DFT results

When the gas-phase reaction BBr3 + H2O → BBr2(OH) + HBr is calculated with CCSD(T)//PBE0-D3(BJ) (remark: not checked against measurements; the barrier from the reactants' complex may be much higher), the one-step activation enthalpy at 298 K relative to the separated reactants is 34.5 kJ/mol.
We ran PW6B95-D3(BJ)//ωB97X-D3(BJ) on the gas-phase silylation reaction B(CH<sub>3</sub>)<sub>3</sub> + Si<sub>2</sub>H<sub>6</sub> → CH<sub>3</sub>B(CH<sub>3</sub>)SiH<sub>3</sub> + SiH<sub>3</sub>CH<sub>3</sub> (remark: not checked against measurements) and found that its ΔH‡ (298 K, singlet path, vs. separated reactants) is 150.8 kJ/mol.
When the gas-phase reaction CH2CHI → C2H2 + HI is calculated with RPBE//PBE0-D3(BJ) (remark: the same calculation in ωB97M-V missed its lab check on main-group barriers), the ΔH‡ at 298 K for one step is 225.6 kJ/mol.
We ran r2SCAN-D4//PBE0-D3(BJ) on the gas-phase reaction Al(OMe)3 + H2O → Al(OH)(OMe)2 + MeOH (remark: not checked against measurements; the saddle lies below the separated products; the reactants first form a complex; the barrier from the reactants' complex may be much higher) and found that its one-step activation enthalpy at 298 K relative to the separated reactants is -71.4 kJ/mol.